We ran PBE on NbRuO4 (Cmmm) (+0.8% biaxial strain in the (100) plane) and found that its net magnetic moment μ is 0.2 μB/atom.
When AgCoO2 (P4/mmm) (at 16 GPa) is calculated with PBEsol (remark: not the ground state), the net magnetic moment μ is 0.8 μB/atom.
We ran PBEsol on FeY2NaO6 (R-3) (-1.5% uniaxial strain along [0001]) and found that its net magnetic moment μ is 0.3 μB/atom.
When MoV3O6 (R3) (+2.4% uniaxial strain along [0001]) is calculated with PBE (remark: doubtful), the net magnetic moment μ is 0.3 μB/atom.
We ran PBEsol on CaMn2SbBi (P3m1) (+1.6% uniaxial strain along [11-20], other dimensions held) and found that its net magnetic moment μ is 0.0 μB/atom.
When CuCo (P3m1) (on the lattice of CoAl) is calculated with PBE, the net magnetic moment μ is 0.9 μB/atom.
When SnTiCu2O6 (R3) is calculated with LDA, the net magnetic moment μ is 0.2 μB/atom.
When FeMnTlF6 (C2/c) is calculated with PBE+U, the net magnetic moment μ is 0.0 μB/atom.
We ran PBEsol on GaFe2 (Cmmm) (at 6 GPa) and found that its net magnetic moment μ is 0.0 μB/atom.
We ran LDA on bcc Fe (Im-3m) and found that its net magnetic moment μ is 2.2 μB/atom. Experiment gives it a saturation moment per atom of 2.216 μB (near 0 K).
When FeVP2S6 (C2) (+2% biaxial strain in the (001) plane) is calculated with HSE06, the net magnetic moment μ is 0.1 μB/atom.
When SnNiLa2O6 (P21/c) (+1.5% biaxial strain in the (001) plane) is calculated with PBE+U, the net magnetic moment μ is 0.2 μB/atom.
We ran MS2 on SnCr3N (R-3m) (-3% biaxial strain in the (11-20) plane, other dimensions held) and found that its net magnetic moment μ is 0.0 μB/atom.
When MnKP (P4/nmm) (+3% biaxial strain in the (001) plane) is calculated with PW91 (remark: not the ground state), the net magnetic moment μ is 0.5 μB/atom.
We ran PBE+U on TiMn5La3O14 (P321) and found that its net magnetic moment μ is 0.9 μB/atom.
We ran HSE06 on MnScSe3 (C2/m) and found that its net magnetic moment μ is 0.0 μB/atom.
We ran PBE on CoMnC2O6 (R-3) (-0.75% biaxial strain in the (0001) plane) and found that its net magnetic moment μ is 0.2 μB/atom.
We ran PBE0 on MnCdSe2 (Cm) and found that its net magnetic moment μ is 0.0 μB/atom.
We ran PBE on Co3Rh (Cmmm) (+0.8% biaxial strain in the (010) plane) and found that its net magnetic moment μ is 1.4 μB/atom.
We ran PBE on spinel Co2SiO4 (+2% uniaxial strain along [001], other dimensions held) and found that its net magnetic moment μ is 0.9 μB/atom.
We ran r2SCAN on Mn6BaNa2O14 (C2) and found that its net magnetic moment μ is 0.8 μB/atom.
We ran PBE on SnEuN2 (P3m1) (-0.8% biaxial strain in the (0001) plane) and found that its net magnetic moment μ is 1.7 μB/atom.
When FeSi (C2/m) is calculated with HSE06, the net magnetic moment μ is 1.0 μB/atom. Experimentally, FeSi (phase not stated) has a saturation moment per atom of 0.1 μB (5 K, disordered alloy, per Fe atom, magnetisation measurements).
When FeZnO2 (P4/mmm) (on the lattice of CdFeO2) is calculated with LDA, the net magnetic moment μ is 0.8 μB/atom.
When ordered VS0.5Se1.5 (P3m1) (-1% biaxial strain in the (0001) plane) is calculated with r2SCAN+rVV10, the net magnetic moment μ is 0.3 μB/atom.
When Cr2PBi (P-6m2) is calculated with PW91, the net magnetic moment μ is 1.5 μB/atom.
When LiV2O4 (P21/m) is calculated with PBE, the net magnetic moment μ is 0.4 μB/atom.
When SnCoAu2 (Fm-3m) (on the lattice of Au2PdSn) is calculated with PBEsol, the net magnetic moment μ is 0.4 μB/atom.
When Ni3Co4Cu (P-4m2) is calculated with PBEsol, the net magnetic moment μ is 1.0 μB/atom.
We ran PBEsol on BiFeSrBaO6 (F-43m) (remark: not the ground state) and found that its net magnetic moment μ is 0.3 μB/atom.
When L12 PtFe3 is calculated with LAK, the net magnetic moment μ is 2.3 μB/atom. Experimentally, PtFe3 (Pm-3m) has a saturation moment per atom of 2.2 μB (Cu3Au (L1_2) type, ordered, extrapolated to 0 K, magnetization).
We ran LDA on Ruddlesden–Popper NiK2F4 (remark: not the ground state) and found that its net magnetic moment μ is 0.3 μB/atom.